Simulation summary

1. pyrite PdSe2, (001) slab, 12.5 Å thin film: LDA DOS near E_F (about ±0.2 eV) 0.471 states/eV per atom
2. cubic Heusler Mn3Ge (space group Fm-3m), (110) surface, 8.0 Å film: PBEsol DOS near E_F (about ±0.2 eV) 1.054 states/eV per atom, spin polarization near the Fermi level 7.66 %, maximum atom-resolved spin moment 2.086 Bohr magnetons
3. monoclinic WNbS2Se2 (space group Cm), nanosheet, 2-layer slab: PBE+D3(BJ) DOS near E_F (about ±0.2 eV) 0.526 states/eV per atom
4. tetragonal CuSnO2 (space group P4/nmm), (100) slab, 7.7 Å thin film: revPBE+D3(BJ) DOS near E_F (about ±0.2 eV) 0.369 states/eV per atom